* Hf at a Σ3(110) twist GB in bcc Mo, energetically preferred site, 0.84 nm² of boundary area per solute atom: r²SCAN distance from the Hf solute to the nearest Mo atom 2.79 Å, Bader partial charge of the Hf impurity atom 1.19 e, V_Vor(Hf solute) 16.9 Å3